## Cu2CdSnS2Te2 (space group Fmm2), at 1 GPa
DFT-HSE06 results
theoretical direct gap E<sub>g</sub>,dir: 0.587 eV

## Ca<sub>2</sub>MnO<sub>3</sub> (space group Immm, no. 71), lattice fixed to that of Ca<sub>2</sub>CuO<sub>3</sub>
BEEF-vdW results
density of states N(E) averaged over approximately E<sub>F</sub> ± 0.2 eV: 0.172 states/eV per atom
spin polarisation of the electronic states near the Fermi level: -22.17 %
max. atomic spin moment m<sub>s</sub>: 3.254 μB